Calculated properties

At the TASK level, near-interface V_N, Si3N4 on the polar faces of Al0.25Ga0.75N (2.3 Å deep in a-Si3N4 on N-face Al0.25Ga0.75N (000-1), interface 2, 3 Si neighbours) (remark: one site in one model; a metastable level in HSE06; a nearby site is lower; a lower state of another sort isn't counted; the defect moves or rebonds away from this site; not converged with the cell's size; the same calculation in HSE06 missed its lab check) shows a defect transition level (0/-1) above E_V of Al0.25Ga0.75N of 2.03 eV. At the DFT-r2SCAN level, a Ga dangling bond (backed by three N) with added H near the interface of Al2O3 on Al0.25Ga0.75N(0001) (depth 0.8 Å in the Al0.25Ga0.75N, Ga-polar (0001) face against Al2O3, interface 1) (remark: one site in one model; a metastable level in HSE06; a lower structure may be missing; the passivant doesn't stay bonded at the defect; the defect moves or rebonds away from this site; the same calculation in HSE06 missed its lab check) shows a defect transition level (+2/+1) above E_V of Al0.25Ga0.75N of 1.59 eV and a defect transition level (+1/0) above E_V of Al0.25Ga0.75N of 0.14 eV.